Calculated properties

LDA run on Sc6TeSe4 (C2/m) finished: density of states within about 0.4 eV of the Fermi level = 0.698 states/eV per atom
LDA run on Sc3Al (Pm-3m), fixed Sc3Sn cell finished: bulk modulus = 59 GPa
PBEsol+SOC run on KCdCrBr6 (P312), +1% biaxial strain in the (0001) plane finished: net moment = 0.3 μB/atom
PBEsol run on Pb3ZrTiRuO9 (Amm2) finished: energy of formation = -2.0 eV/atom
HSE03 run on YGe2TaO8 (I-4m2), uniaxial strain ε = +4.5% along [001] finished: calculated smallest direct gap = 4.598 eV
PBEsol run on CrAu2 (Pnma) (remark: not the ground state) finished: longitudinal speed of sound in a polycrystal = 3.601 km/s, transverse speed of sound in a polycrystal = 1.660 km/s, elastic Debye temperature = 219.7 K
PBEsol run on cubic perovskite CsMnCl3 finished: lattice constant a = 5.007 Å, density = 3.892 g/cm³, mean distance to the nearest neighbour = 2.711 Å, shortest distance from Cl to its first shell of neighbours = 2.503 Å, longest distance from Cl to its first shell of neighbours = 2.503 Å; vs measured: a = 5.111 Å (CsMnCl3 III (cubic perovskite), high-pressure form); CsMnCl3 (CsMnCl3 I (rhombohedral, 9-layer), R-3m): density 3.49 g/cm³ (X-ray density)
HSE06 run on YCu2GeP (I4mm), fixed YRu2GeP cell (remark: doubtful) finished: density of states within about 0.2 eV of the Fermi level = 0.211 states/eV per atom